Q: What does r²SCAN give for monoclinic PbPrO2Cl in P21/m?
A: The mean Bader charge (Pb) is 1.31 e, the mean Bader charge (Pr) is 2.17 e, the mean Bader charge (O) is -1.33 e and the mean Bader charge (Cl) is -0.82 e.

Task: estimate the r2SCAN+rVV10 result for orthorhombic Ra3USe7 in Imm2.
Answer: electron mass (along a) 0.19 m_e and electron mass (along c) 1.1 m_e

Task: estimate the r²SCAN result for ScIrAl5 in P4/mmm.
Answer: nearest neighbours (Ir–Al) 2.51 Å, nearest neighbours (Al–Al) 2.71 Å and nearest neighbours (Sc–Al) 2.90 Å

Task: estimate the r2SCAN+rVV10 result for monoclinic AuGaTe4 in C2/m.
Answer: absorption of a small sphere in water (400 to 700 nm) 14 μm²/μm³ and absorption of a small sphere in water (700 to 1350 nm) 3.0 μm²/μm³